Simulation summary

DFT (PBEsol) run on cubic AuIn5Se8 [F-43m] finished: formation energy = -0.44 eV per atom
DFT (PBEsol) run on monoclinic MgCd2HgTe4 [Cm], ε_[001] = +1.2%, uniaxial finished: mean electron effective mass = 0.07 electron masses
DFT (PBE) run on cubic Ba2ZrSnO6 [Fm-3m] finished: lowest optical phonon at the zone centre (negative if imaginary) = 68.14 cm⁻¹, mean electronic relative permittivity = 4.632, long-wavelength refractive index (mean over directions) = 2.152, birefringence (extraordinary less ordinary index) = 0.000
AM05 run on CoCu4 [R-3m] (remark: doubtful: it includes the strain energy of another functional's geometry) finished: formation energy = 0.07 eV per atom